First-principles data

formula	space group	theory	conduction-band effective mass [m0]
BaZrN2	I-42d	GLLB-SC	0.41